orthorhombic Pt2PdPbO6 (Cmmm, no. 65) by r2SCAN meta-GGA -> lowest q = 0 optical phonon frequency ν_opt (minus sign if imaginary) 76.32 cm-1
monoclinic InNaRb2Br4 (P2/m, no. 10) by GGA-PBEsol -> lowest q = 0 optical phonon frequency ν_opt (minus sign if imaginary) 27.71 cm-1, ⟨ε∞⟩ 3.322, n_avg (long-wavelength limit, mean over directions) 1.823
YWO4 (Cmmm) by PET-OMAD-S (machine-learned potential) -> lowest q = 0 optical phonon frequency ν_opt (minus sign if imaginary) 51.08 cm-1
NaTlZnS2 (C2/m), on the lattice of NaTlCdS2 by r2SCAN meta-GGA -> lowest q = 0 optical phonon frequency ν_opt (minus sign if imaginary) 32.66 cm-1, ⟨ε∞⟩ 5.214, n_avg (long-wavelength limit, mean over directions) 2.283
rhombohedral LiK2P (R3m, no. 160) by GGA-PBEsol -> lowest q = 0 optical phonon frequency ν_opt (minus sign if imaginary) 105.2 cm-1
orthorhombic Lu2SSe2 (Immm, no. 71) by DFT-LDA -> lowest q = 0 optical phonon frequency ν_opt (minus sign if imaginary) 71.49 cm-1
tetragonal Au2RhHf (P4/mmm, no. 123) by GGA-PBEsol -> lowest q = 0 optical phonon frequency ν_opt (minus sign if imaginary) 81.31 cm-1
tetragonal potassium niobate (KNbO3) (P4mm, no. 99), ε_[001] = -2%, uniaxial by r2SCAN meta-GGA -> lowest q = 0 optical phonon frequency ν_opt (minus sign if imaginary) -167.7 cm-1, ⟨ε∞⟩ 5.294, n_avg (long-wavelength limit, mean over directions) 2.301, extraordinary minus ordinary refractive index -0.161 [measured: unstrained KNbO3 (Amm2): electronic permittivity = 4.69, refractive index = 2.33 (at 633 nm); unstrained KNbO3 (orthorhombic, Amm2): size of the birefringence = 0.1789 (single crystal, at 532 nm)]
trigonal AlGa3N2P2 (P3m1, no. 156) by PET-OMat-S (machine-learned potential) -> lowest q = 0 optical phonon frequency ν_opt (minus sign if imaginary) 62.61 cm-1
rhombohedral Sn2Cd2MgSe5 (R3m, no. 160) by r2SCAN meta-GGA -> lowest q = 0 optical phonon frequency ν_opt (minus sign if imaginary) 39.28 cm-1
tetragonal Ni2CoY3 (P4/mmm, no. 123) by r2SCAN meta-GGA -> lowest q = 0 optical phonon frequency ν_opt (minus sign if imaginary) 65.98 cm-1
tetragonal Ni3Ta8C (P422, no. 89) by r2SCAN meta-GGA -> lowest q = 0 optical phonon frequency ν_opt (minus sign if imaginary) -208.0 cm-1